{"formula": "Au atom dissolved interstitially in amorphous Mo2C", "case": "relaxed from the largest voids, mean over sites", "xc": "PBEsol on r2SCAN geometries", "remark": "the same calculation in r2SCAN missed its lab check; a learned potential made the glass; a lower path may be missing; other atoms move most in some hops; some hops don't start from their lowest state; single hops understate the barrier to diffusion", "single-hop diffusion barrier, easiest hop [eV]": 1.30, "solution energy at the transition state of the lowest-barrier hop (bulk Au reference) [eV]": 3.35}
{"formula": "GaN", "case": "complex of gallium-site iron and gallium-site aluminum, net spin 5 μB at charge 0 and 4 μB at charge -1", "xc": "HISS", "remark": "such barriers missed their lab check, and real ones can be far lower", "Eb,n (classical, CC diagram, q = 0 before capture) [eV]": 0.22, "Marcus barrier height for electron trapping at the defect with charge 0 [eV]": 0.19, "height of the crossing point above the initial-state minimum in the configuration coordinate diagram, hole capture at q = -1 [eV]": 1.80, "ΔEb for h⁺ capture (Marcus), initial charge state -1 [eV]": 1.78}
{"formula": "N-substituted CdTe (F-43m, 6.25% N occupancy on the Te site, 9.0×10²⁰ cm⁻³)", "case": "periodic array of neutral dopants, at the undoped r2SCAN+rVV10 lattice, no spin-orbit coupling", "xc": "r2SCAN", "remark": "not checked against measurements", "free holes per dopant": 1}
{"formula": "reaction (CH3)2NNH2* → N(CH3)2* + NH2* on Rh(111) precovered with 1.9 (MeCp) per nm²", "case": "1.57 nm² cell", "xc": "optB88-vdW//rev-vdW-DF2", "remark": "the same calculation in rev-vdW-DF2 missed its lab check on clean surfaces' barriers; any barrier to entering the layer is left out", "transition-state energy relative to the gas-phase reactant [eV]": -1.02}
{"formula": "AlN", "case": "complex of aluminum-site yttrium and nitrogen-site oxygen, charge 0, spin 1/2, about C1 symmetry, nucleus: Al with 4 N at 1.86 to 1.90 Å, 3.09 Å from the atom with the most spin", "xc": "PBEsol on HSE06 geometries", "remark": "this charge is never the stable one; the sign means little, as η is near 1", "²⁷Al quadrupolar coupling constant [MHz]": 1.99}
{"formula": "non-crystalline Ga-Zn oxide of metal composition Ga:Zn = 1:5", "case": "O atom (neighbours Zn at 1.95 Å (which has 3 O), Zn at 1.97 Å (4 O), Zn at 2.05 Å (4 O), Zn at 2.10 Å (4 O); 2.95 Å from the defect) at an O vacancy holding one H (charge +1; as H on metal; the missing O was bonded to 2 Ga and 1 Zn; nearest metals Ga at 1.9 Å, Ga at 2.0 Å, Zn at 2.6 Å, Zn at 3.0 Å and Zn at 3.4 Å)", "xc": "r2SCAN ΔSCF", "remark": "not checked against measurements; a learned potential made the glass; without the cell's charged background, about 0.2 eV higher per unit of positive charge", "oxygen 1s core-level binding energy minus its mean value in the film without defects [eV]": 0.26}
{"formula": "ordered Hf0.5Zr0.5O2", "sg": "Pc, #7", "case": "complex of hafnium-site yttrium and hafnium-site titanium, polar orthorhombic phase, Hf and Zr in alternate (001) planes, charge 0, spin 1/2, about C1 symmetry, nucleus: O with 2 Hf at 2.06 to 2.13 Å and 1 Zr at 2.18 Å, 2.7 Å from the atom with the most spin", "xc": "HSE06", "remark": "a lower, rearranged state exists", "p-projected spin magnetization within the atom's PAW sphere [electrons]": 0.032}
{"formula": "polar Pca2₁ phase of HfO2 with 3.12 cat.% Sc and H on 1.56% of anion sites", "case": "stress-free, one quasi-random Hf31ScO63H cell, uniform polarization reversal with the polar and spacer layers swapping roles", "xc": "PBEsol", "remark": "the same calculation in r2SCAN+rVV10 missed its lab check; another path to the same state is lower; real films switch at far lower fields", "theoretical intrinsic coercivity from the steepest slope of the polarization-reversal path, forward [MV/cm]": 17.5, "intrinsic coercive field from the maximum slope of the switching path, backward [MV/cm]": 16.3}
{"formula": "the reaction MoO2Br2(g) + 1/2 H2(g) + NH3(g) → MoN(s) + Br2(g) + 2 H2O(g)", "xc": "r2SCAN+rVV10//rev-vdW-DF2", "remark": "this method missed its lab check, putting depositions too far uphill", "electronic contribution to the reaction energy [eV]": 1.33, "reaction free energy at 200 °C with each gas at 1 bar [eV]": 1.18, "reaction free energy at 300 °C with each gas at 1 bar [eV]": 1.14, "reaction free energy at 400 °C with each gas at 1 bar [eV]": 1.10}
{"formula": "H2 adsorbed on Si-terminated NiSi2(111) precovered with 9.5 Cl per nm²", "case": "1.15 nm² cell", "xc": "rev-vdW-DF2", "remark": "this method missed its lab check on clean surfaces; the surface itself rearranges", "energy of adsorption (negative = exothermic) [eV]": -0.05, "shift in adsorption energy vs. the clean surface (positive if weaker) [eV]": 0.00}
{"formula": "freestanding polar orthorhombic (Pmn2_1) HfO2 (011) slab with 5 cation layers", "case": "indexed on a 3.4 × 5.1 × 3.8 Å cell, at -3% biaxial strain, bare, faces named by its polarization as cut", "xc": "r2SCAN on r2SCAN+rVV10 geometries", "remark": "not checked against measurements", "E_bulk(parent crystal, same strain) − E_bulk(monoclinic P21/c, unstrained) [meV per cation]": 219.2}
{"formula": "AlCl3* scission to AlCl2* + Cl* on Al-terminated RuAl (100) precovered by 5.6 Cl nm⁻²", "case": "1.07 nm² cell", "xc": "RPBE//rev-vdW-DF2", "remark": "the saddle has no imaginary mode on a rigid slab; the search may have missed a lower arrangement of the layer", "transition-state energy relative to the adsorbed reactant [eV]": 0.55}
{"formula": "hydroxylated wurtzite ZnO(10-10), with 3.0 terminal OH, 3.0 bridging OH and 3.0 H2O per nm²", "case": "reaction O-H* + SiH3(NiPr2) → O-SiH3* + HNiPr2 (first ligand exchange), 1.34 nm² cell", "xc": "RPBE//r2SCAN+rVV10", "remark": "r2SCAN+rVV10 missed its lab check on barriers; a higher saddle may lie on the way; a lower path may exist; the saddle covers only a later part of the step; the saddle may be that of another motion", "E_act, greatest rise from an energy minimum to a first-order saddle point [eV]": 0.48, "relative energy of the transition state (zero = separated reactants) [eV]": 0.86}
{"formula": "Ag at the fcc Ir Σ5 (310)[001] symmetric tilt GB", "case": "one solute atom per 0.94 nm²", "xc": "PBEsol", "remark": "the same calculation in r2SCAN missed its lab check", "solute segregation energy to the lowest-energy site from a substitutional site in bulk Ir (negative if bound) [eV]": -0.98}
{"formula": "a free-standing (-201) film of 6 cation layers cut from θ (C2/m) Al2O3", "case": "indexed on a 11.8 × 2.9 × 5.6 Å cell, 2×1 cell, with 2 H2O taken up on each face per 41 Å² cell", "xc": "r2SCAN+rVV10", "remark": "not checked against measurements", "diagonal component of the surface stress tensor along the 5.81 Å cell edge (tension positive) [N/m]": 0.10, "tension-positive surface stress at right angles to the cell's 5.81 Å side [N/m]": 0.77, "absolute value of the shear surface stress τxy with x parallel to the 5.81 Å lattice vector [N/m]": 0.02}
{"formula": "perovskite-phase CaTiO3 with 1 zinc and 2 niobium co-substituted for titanium in every 8 formula units", "case": "lowest arrangement found, stress-free, space group P1, pseudocubic axes a ≤ b ≤ c, single domain at 0 K and fixed strain", "xc": "r2SCAN+rVV10 with PBEsol's Born charges and ε∞", "remark": "this method missed its lab check; the cell is polar, so this may be a frozen ferroelectric's response; r2SCAN+rVV10 overestimates undoped CaTiO3's permittivity", "static relative permittivity εr (lowest principal value)": 112, "intermediate principal value of the static permittivity tensor": 162, "largest eigenvalue of the static dielectric tensor": 238}
{"formula": "gaseous Ta(NtBu)(NMe2)", "case": "name: (tert-butylimido)(dimethylamido)tantalum", "xc": "binary-encounter-Bethe (BEB) theory on G0W0 levels//ωB97X-D3(BJ)", "remark": "not checked against measurements", "total electron ionization cross section at 50 eV [Å²]": 28.5, "total electron ionization cross section at 70 eV [Å²]": 29.5, "total electron ionization cross section at 100 eV [Å²]": 28.2, "total electron ionization cross section at 200 eV [Å²]": 22.0, "total electron ionization cross section at 500 eV [Å²]": 12.7, "total electron ionization cross section at 1000 eV [Å²]": 7.68}
{"formula": "polar o-ZrO2 with 6.25% of the cations replaced by Ga and 1.56% of the O sites left vacant as compensation", "case": "(001) film at -1% biaxial strain, one quasi-random Zr30Ga2O63 cell, uniform polarization reversal with the polar and spacer layers swapping roles", "xc": "HSE06 on r2SCAN+rVV10 geometries", "computed band-gap energy (at the transition state) [eV]": 5.11}
{"formula": "the gas-phase dissociation Cr(CO)5(SMe2) → Cr(CO)5 + Me2S", "xc": "ωB97M-V//ωB97X-D3(BJ)", "remark": "not checked against measurements", "ΔE_diss(0 K) [eV]": 1.32}
{"formula": "amorphous phase of Ga2O3", "case": "reaction Ga-O + NH3 → Ga-NH2 + H-O of one molecule with one Ga-O bond, at one 1.78 Å bond picked for a low transition state, with the attacked Ga bonded to 4 O, and the leaving O to 2 Ga at an angle of 140° to the bond", "xc": "rev-vdW-DF2 on r2SCAN+rVV10 geometries", "remark": "barely checked against measurements; a learned potential made the glass; other bonds change too; probably about 0.2 eV too low, to judge by coupled cluster on molecules; the search is unsure in glasses with a metal; the attacked bond doesn't fully break", "ETS (vs. free gas + empty glass) [eV]": 0.48, "energy barrier relative to the most stable pre-reaction complex at the bond [eV]": 0.42}
{"formula": "non-crystalline In-Zn oxide of metal composition In:Zn = 1:2", "case": "O atom (bonded to 2 In and 2 Zn; to 1 In and 3 Zn without the defect; 3.03 Å from the defect) at an O vacancy with one H 3.9 Å away (charge -1; as H on metal; the missing O was bonded to 1 In and 3 Zn; the metals nearest to the vacant site are In at 1.7 Å, Zn at 1.8 Å, In at 2.4 Å, In at 2.5 Å and Zn at 3.2 Å)", "xc": "r2SCAN", "remark": "not checked against measurements; a learned potential made the glass; it may ionize in a larger cell; metals trap two of the electrons, and in HSE06 such forms are almost never as stable as charge +1; includes a lasting rearrangement of the glass; without the cell's charged background, about 0.2 eV higher per unit of positive charge; with the core hole its sign may differ", "O 1s XPS binding energy shift (initial-state approximation) referenced to the mean of all O sites in the defect-free film [eV]": 0.01, "initial-state chemical shift of the O 1s XPS binding energy from the same atom's defect-free value [eV]": 0.05}
{"formula": "beta-Si3N4", "sg": "P63/m", "case": "B on Si's site next to Si on N's site, on the N site with 3 Si neighbours at a mean 1.73 Å, net spin 0 μB at charge 0 and 1 μB at charge -1", "xc": "r2SCAN", "remark": "the same atoms are lower as another defect; one charge is never the lowest (negative U); this method missed its lab check", "transition level ε(0/-1) measured from the VBM [eV]": 3.54, "transition level ε(0/-1) measured down from the CBM [eV]": 1.45}
{"formula": "reaction Zr(CH3)Cp2* → Zr(CH3)(Cp)* + (Cp)* on Al-terminated D023-ZrAl3(110)", "xc": "RPBE//rev-vdW-DF2", "remark": "this method puts whole depositions too far uphill", "ΔEr (each adsorbed species calculated separately) [eV]": -0.39}
{"formula": "the reaction HCOOH* → COOH* + H* on Mo(321) precovered with 6.3 Br per nm²", "case": "1.11 nm² cell", "xc": "RPBE//rev-vdW-DF2", "reverse barrier referenced to the products adsorbed separately [eV]": 0.92, "transition-state destabilisation relative to the clean surface, both energies referenced to the gas (positive = less stable) [eV]": 1.23}